When CsRbSr2Cl6 [Cmmm] is calculated with PBEsol+D3(BJ), the Voigt–Reuss–Hill shear modulus is 9.94 GPa, the isotropic Young's modulus in the Voigt–Reuss–Hill (VRH) scheme is 26.58 GPa, the ω$_{max}$(Γ) of the simulation cell is 249.7 1/cm, the isotropic Poisson ratio (VRH) is 0.337, the aggregate compressional wave velocity V$_P$ is 3.589 km s⁻¹ and the transverse wave speed c$_T$ in a polycrystalline solid is 1.780 km s⁻¹. When a (110) slab of Al1 Co2 Mo1 [P4/mmm, no. 123] (thickness t = 3.8 Å) is calculated with MS1, the D(E) averaged from about 0.2 eV below to about 0.2 eV above E$_F$ is 1.187 states/eV per atom. We ran optPBE-vdW on the (100) surface of BaCaSi [Pnma] (16.9 Å film) and found that its WF is 3.76 eV. We ran RS-DDH on neutral interstitial Ge (Ge$_{\mathrm{i}}$) in ordered Cd$_2$Sn$_{0.5}$Ge$_{0.5}$O$_4$ [C2/m, no. 12] (calculated in a cell of 28 atoms) and found that its calculated maximum bandgap in the neighbourhood of the Fermi energy is 1.869 eV and its calculated HOMO-LUMO gap is 1.869 eV. When Al1 Ba2 Sn3 Zn4 [P-4m2, no. 115] is calculated with r2SCAN+SOC (remark: doubtful), the D(E) averaged from about 0.4 eV below to about 0.4 eV above E$_F$ is 0.250 states/eV per atom. When a (010) slab of Cr1 Nb1 Te5 [P2$_1$/m, no. 11] (thickness t = 7.6 Å) is calculated with DFT-HSE06, the D(E) averaged from about 0.2 eV below to about 0.2 eV above E$_F$ is 0.174 states/eV per atom, the spin polarization around the Fermi energy is -4.14 % and the max. atomic spin moment m$_s$ is 3.361 μB. When a (010) slab of Pt2 Ru5 [Immm, no. 71] (thickness t = 9.5 Å) is calculated with DFT-HSE06, the WF is 5.08 eV. When Zn substituting for Pt in Mg6Rh2Pt [P-3m1] (1 in 4) is calculated with HSE12, the D(E) averaged from about 0.4 eV below to about 0.4 eV above E$_F$ is 0.286 states/eV per atom. We ran DFT-r2SCAN on the (11-20) surface of RbScS2 [R-3m] (11.4 Å film) and found that its CBM depth below vacuum is 2.29 eV. We ran DFT-r2SCAN on the (11-20) surface of SrFeO6I [P312] (10.4 Å film) (remark: not the ground state; doubtful: two programs disagree under PBEsol) and found that its surface energy is 0.93 J/m². We ran r2SCAN+rVV10 on CoPS [Pmn21] and found that its cell volume per atom is 13.3 Å3/atom. We ran PET-MAD-S 1.6 (machine-learned potential) on a (110) slab of Cd2 Hg1 S1 Se2 [Cmc2$_1$, no. 36] (thickness t = 12.8 Å) and found that its surface energy is 0.27 J/m². We ran optB88-vdW on a neutral Si vacancy in PtAl4Si [P4/mmm] (24-atom cell) and found that its D(E) averaged from about 0.4 eV below to about 0.4 eV above E$_F$ is 0.305 states/eV per atom. When an Al-for-Ni substitution (Al$_{\mathrm{Ni}}$) in Ni1 P1 Ti1 [Pnma, no. 62] (site fraction 1/8) is calculated with DFT-PBEsol, the substitution energy E$_{sub}$ is 1.56 eV. When a (100) slab of Ag2 Ge1 Mg1 O4 [I-4, no. 82] (thickness t = 10.0 Å) is calculated with DFT (LDA), the E$_{vac}$ − E$_{VBM}$ is 6.37 eV. When Cr1 W8 [I4/mmm, no. 139] is calculated with DFT-HSE06 (remark: doubtful: it includes the strain energy of another functional's geometry), the ΔE$_f$ is 0.15 eV/atom. When the (100) surface of Ba2ThAg2Se5 [C2/m] (12.7 Å film) is calculated with DFT-r2SCAN, the CBM depth below vacuum is 3.04 eV. We ran DFT-PBEsol on Ga2 Po1 Se4 [I4/m, no. 87] and found that its cell volume per atom is 25.9 Å3/atom. We ran DFT-HSE06 on a neutral Sn vacancy (V$_{\mathrm{Sn}}$) in ordered SnGe$_{1.5}$Si$_{0.5}$N$_4$ [Imm2, no. 44] (calculated in a cell of 28 atoms) and found that its calculated HOMO-LUMO gap is 0.000 eV, its net spin magnetic moment per cell is 4 μB and its max. atomic spin moment m$_s$ is 0.579 μB. We ran DFT-PBEsol on a (10-10) slab of Al2 Ga3 In1 N6 [P31m, no. 157] (thickness t = 14.5 Å) and found that its CBM depth below vacuum is 4.13 eV. When Pt2 Se8 Sn1 Ta1 [Pm, no. 6] is calculated with rVV10, the D(E) averaged from about 0.4 eV below to about 0.4 eV above E$_F$ is 0.300 states/eV per atom. When a neutral As interstitial in InGa7P7As [Cm] (32-atom cell) is calculated with r2SCAN+rVV10, the net spin magnetic moment per cell is 1 μB and the max. atomic spin moment m$_s$ is 0.140 μB. We ran WC on a Lu-for-Sc substitution (Lu$_{\mathrm{Sc}}$) in Cu4 Ni2 Sc1 [I4/mmm, no. 139] (site fraction 1/4) (remark: doubtful: it includes the strain energy of another functional's geometry) and found that its substitution energy E$_{sub}$ is -0.27 eV. We ran DFT-r2SCAN on Cd substituting for Ag in CaAgZnSi2 [I-4m2] (1 in 5) and found that its substitution energy E$_{sub}$ is 0.39 eV.